Computed values

TiNiSi4 [Amm2], at 7.5 GPa by DFT (PBEsol) -> theoretical electronic band gap 0.00 eV
Ta2NbW3 [Cmmm], +1% biaxial strain in the (001) plane by DFT (PBE) -> electronic density of states near the Fermi level (within about 0.2 eV) 0.723 states/eV per atom
barium zirconium titanium oxide (Ba<sub>2</sub>ZrTiO<sub>6</sub>) [Fm-3m], at 10 GPa by DFT (LDA) -> V/N 12.6 Å³/atom
ordered Sc<sub>0.25</sub>Al<sub>0.75</sub>N [P-43m] by GW (G₀W₀@PBE) -> theoretical smallest valence-to-conduction band gap at the same k-point 4.749 eV